{"compound": "tetragonal Au2AgZn", "space_group": "P4/mmm, No. 123", "system": "(110) face, 4.2 Å film", "method": "GGA-PBEsol", "remark": "doubtful", "WF [eV]": 4.7}
{"compound": "hexagonal Ti2Mn3Si", "space_group": "P63/mmc, No. 194", "system": "V(Mn)[0] defect, 36-atom cell", "method": "HSE", "density of states within about 0.4 eV of the Fermi energy [states/eV per atom]": 0.564}
{"compound": "trigonal MgPb2S2Se", "space_group": "P3m1, No. 156", "system": "(11-20) face, 10.1 Å film", "method": "LDA", "remark": "doubtful: it includes the strain energy of another functional's geometry", "γ_surf [J m-2]": 0.6}
{"compound": "CuAl2-type iron distannide", "method": "r²SCAN", "remark": "not the ground state", "total magnetic moment per atom [μB per atom]": 0.7}
{"compound": "RhPt3Zn4", "space_group": "P4/mmm", "system": "Pd substituting for Pt (site 2 of 3), 16.7% Pd", "method": "r²SCAN+SOC", "density of states within about 0.4 eV of the Fermi energy [states/eV per atom]": 0.233}
{"compound": "trigonal CoPt2Ni9", "space_group": "P-3m1, No. 164", "method": "GGA-PBEsol", "ΔE_mix vs. Pm-3m PtNi3 and Pm-3m CoNi3 [meV per atom]": 7.327, "Poisson's ratio (Voigt–Reuss–Hill average)": 0.309, "aggregate compressional wave velocity VP [km s⁻¹]": 5.615, "transverse acoustic velocity vT in polycrystalline form [km s⁻¹]": 2.954, "Debye temperature from elastic constants [K]": 438.5}
{"compound": "cubic YbPtSb", "space_group": "F-43m, No. 216", "method": "OFR2", "density of states within about 0.4 eV of the Fermi energy [states/eV per atom]": 0.658}
{"compound": "CsF2", "space_group": "I4/mmm", "system": "(001) surface, 14.2 Å film", "method": "HSE", "electron affinity [eV]": 7.0}
{"compound": "triclinic SnGe5S3Te3", "space_group": "P1, No. 1", "system": "Se(Te) defect (site 3 of 3), 1 in 12", "method": "GGA-PBEsol", "unit-cell parameter a [Å]": 4.088, "cell length b [Å]": 6.846, "cell parameter along the c axis [Å]": 10.92, "doped-site bond distance d_avg, averaged over the 6 nearest neighbours [Å]": 2.827, "relative change in volume per atom [%]": -0.749}
{"compound": "trigonal Ga5AlN3As3", "space_group": "P31m, No. 157", "system": "(10-10) face, 10.7 Å film", "method": "HISS", "calculated band gap Eg [eV]": 0.9}
{"compound": "cubic SrAuBi", "space_group": "F-43m, No. 216", "system": "(110) face, 12.5 Å film", "method": "LDA", "electron affinity [eV]": 3.4}
{"compound": "TiVO4", "system": "film, in (110) orientation,, about 14 Å thick ({112} on the underlying tetragonal axes)", "method": "HSE", "remark": "doubtful", "calculated band gap Eg [eV]": 0.8}
{"compound": "rhombohedral ScAl3Te6", "space_group": "R3, No. 146", "method": "GGA-PBEsol", "G_VRH [GPa]": 21.17, "Hill Young's modulus EH [GPa]": 54.13, "ΔE_mix vs. R-3 Sc2Te3 and R-3 Al2Te3 [meV per atom]": 28.71, "Poisson's ratio (Voigt–Reuss–Hill average)": 0.278, "aggregate compressional wave velocity VP [km s⁻¹]": 3.544, "transverse acoustic velocity vT in polycrystalline form [km s⁻¹]": 1.964}
{"compound": "monoclinic Ti2AgAl3", "space_group": "C2/m, No. 12", "system": "Cu(Ag) defect, 1 in 6", "method": "r²SCAN", "substitution energy [eV]": -0.3}
{"compound": "monoclinic CaMnF6", "space_group": "C2/m, No. 12", "system": "(100) face, 11.7 Å film", "method": "r²SCAN+rVV10", "maximum atom-resolved spin moment [μ_B]": 2.550}
{"compound": "monoclinic In3Se2S", "space_group": "C2/m, No. 12", "system": "Ga(In) defect (site 3 of 3), 1 in 18", "method": "HSE06+D3(BJ)", "calculated largest energy gap near the Fermi level [eV]": 1.878, "calculated ε(lowest unoccupied) − ε(highest occupied) [eV]": 1.878}